Calculated properties

NiAgZn2 [P4/mmm] was studied in r2SCAN meta-GGA, where its reflectance at a wavelength of 450 nm equals 42 %, its reflectance at a wavelength of 550 nm equals 53 %, its reflectance at a wavelength of 633 nm equals 68 % and its reflectance at a wavelength of 650 nm equals 69 %.